{"compound": "CrB-type NbB", "space_group": "Cmcm", "method": "r²SCAN+SOC", "remark": "not checked against measurements", "ballistic conductance per unit area across the (001) plane [×10¹⁵ S/m²]": 0.563, "ballistic conductance per unit area across the (100) plane [×10¹⁵ S/m²]": 0.442, "ballistic conductance per unit area across the (010) plane [×10¹⁵ S/m²]": 0.553, "ballistic conductance per unit area across the (110) plane [×10¹⁵ S/m²]": 0.457, "ballistic conductance per unit area across the (101) plane [×10¹⁵ S/m²]": 0.493, "ballistic conductance per unit area across the (011) plane [×10¹⁵ S/m²]": 0.563}
{"compound": "yttrium nickel germanide YNiGe", "space_group": "Pnma", "system": "DFT-r2SCAN optimised structure, b_0 < a_0 < c_0", "method": "r²SCAN+SOC", "ballistic conductance per unit area across the (111) plane [×10¹⁵ S/m²]": 0.518}
{"compound": "AlB2-type vanadium diboride", "system": "geometry optimized at the r²SCAN level", "method": "PBEsol", "ballistic conductance per unit area across the (0001) plane [×10¹⁵ S/m²]": 1.17, "ballistic conductance per unit area across the (10-10) plane [×10¹⁵ S/m²]": 1.01, "ballistic conductance per unit area across the (11-20) plane [×10¹⁵ S/m²]": 1.02, "ballistic conductance per unit area across the (10-11) plane [×10¹⁵ S/m²]": 1.06}
{"compound": "ScPtP", "space_group": "Pnma", "system": "r2SCAN structure, axes b < a < c", "method": "HSE06", "remark": "its Fermi surface is small, so slight doping could change this greatly", "ballistic conductance per unit area across the (001) plane [×10¹⁵ S/m²]": 0.0420, "ballistic conductance per unit area across the (100) plane [×10¹⁵ S/m²]": 0.0426, "ballistic conductance per unit area across the (010) plane [×10¹⁵ S/m²]": 0.0579, "ballistic conductance per unit area across the (110) plane [×10¹⁵ S/m²]": 0.0549, "ballistic conductance per unit area across the (101) plane [×10¹⁵ S/m²]": 0.0398, "ballistic conductance per unit area across the (011) plane [×10¹⁵ S/m²]": 0.0550}
{"compound": "NbIrSi", "space_group": "Pnma", "system": "r2SCAN structure, axes b < a < c", "method": "LAK", "ballistic conductance per unit area across the (001) plane [×10¹⁵ S/m²]": 0.135, "ballistic conductance per unit area across the (100) plane [×10¹⁵ S/m²]": 0.152, "ballistic conductance per unit area across the (010) plane [×10¹⁵ S/m²]": 0.178, "ballistic conductance per unit area across the (110) plane [×10¹⁵ S/m²]": 0.172, "ballistic conductance per unit area across the (101) plane [×10¹⁵ S/m²]": 0.144, "ballistic conductance per unit area across the (011) plane [×10¹⁵ S/m²]": 0.173}
{"compound": "hcp rhenium", "space_group": "P63/mmc", "system": "geometry optimized at the r²SCAN level", "method": "HSE06", "remark": "the lattice has imaginary phonons at 295 K in one or more functionals", "ballistic conductance per unit area across the (0001) plane [×10¹⁵ S/m²]": 1.48, "ballistic conductance per unit area across the (10-10) plane [×10¹⁵ S/m²]": 1.04, "ballistic conductance per unit area across the (11-20) plane [×10¹⁵ S/m²]": 1.04, "ballistic conductance per unit area across the (10-11) plane [×10¹⁵ S/m²]": 1.15}
{"compound": "Li-Pt-Ga compound Li2PtGa", "space_group": "F-43m", "method": "PBEsol", "remark": "not checked against measurements", "ballistic conductance per unit area across the (001) plane [×10¹⁵ S/m²]": 0.911, "ballistic conductance per unit area across the (110) plane [×10¹⁵ S/m²]": 0.865, "ballistic conductance per unit area across the (111) plane [×10¹⁵ S/m²]": 0.858, "orientation-averaged ballistic conductance per unit area [×10¹⁵ S/m²]": 0.879}
{"compound": "Li-Mg-Tl compound LiMg2Tl", "space_group": "Fm-3m", "system": "geometry optimized at the r²SCAN level", "method": "r²SCAN", "remark": "the lattice has imaginary phonons at 295 K in one or more functionals", "ballistic conductance per unit area across the (001) plane [×10¹⁵ S/m²]": 0.310, "ballistic conductance per unit area across the (110) plane [×10¹⁵ S/m²]": 0.311, "ballistic conductance per unit area across the (111) plane [×10¹⁵ S/m²]": 0.310}